## zinc-blende GaN
DFT (r2SCAN) results
mean linear thermal expansion (100 K): 0.7 ppm/K
mean linear thermal expansion (200 K): 2.4 ppm/K
mean linear thermal expansion (300 K): 3.8 ppm/K
mean linear thermal expansion (400 K): 4.7 ppm/K
mean linear thermal expansion (500 K): 5.2 ppm/K
mean linear thermal expansion (700 K): 5.6 ppm/K
experimental value: GaN (P63mc): linear thermal expansion coefficient 5.6 10⁻⁶/K